Calculations on Ge3 Si1 (P-4m2) with PBEsol, with the gap widened to HSE06's yield an ion-clamped dielectric constant (E_g increased to the HSE06 value) of 14.4 and an ε_static (E_g widened to the HSE06 value) of 14.4. With PBEsol, with the gap widened to HSE06's, we obtain for magnesium tetraboride (Pnma) an ion-clamped dielectric constant (E_g increased to the HSE06 value) of 10.8 and an ε_static (E_g widened to the HSE06 value) of 21.6. With PBEsol, with the gap widened to HSE06's, we obtain for 2H-tin disulfide (P-3m1) (carriers: holes) an ion-clamped dielectric constant (E_g increased to the HSE06 value) of 7.2 and an ε_static (E_g widened to the HSE06 value) of 14.8. With PBEsol, with the gap widened to HSE06's, we obtain for Au3 Bi4 Y3 (I-43d) (carriers: holes) an ion-clamped dielectric constant (E_g increased to the HSE06 value) of 32.3 and an ε_static (E_g widened to the HSE06 value) of 40.1. With PBEsol, with the gap widened to HSE06's, we obtain for beta-gallium(II) sulfide (P6_3/mmc) an ion-clamped dielectric constant (E_g increased to the HSE06 value) of 5.9 and an ε_static (E_g widened to the HSE06 value) of 8.1. Calculations on Ga1 Ge1 N1 O2 (C2/m) (carriers: electrons) with PBEsol, with the gap widened to HSE06's yield an ion-clamped dielectric constant (E_g increased to the HSE06 value) of 4.4 and an ε_static (E_g widened to the HSE06 value) of 11.6. Calculations on Ag2 Al1 In1 Se4 (I-4) (carriers: electrons) with PBEsol, with the gap widened to HSE06's yield an ion-clamped dielectric constant (E_g increased to the HSE06 value) of 6.7 and an ε_static (E_g widened to the HSE06 value) of 9.7. With PBEsol, with the gap widened to HSE06's, we obtain for beryllium phosphide (P2_13) (carriers: electrons) an ion-clamped dielectric constant (E_g increased to the HSE06 value) of 10.6 and an ε_static (E_g widened to the HSE06 value) of 17.5.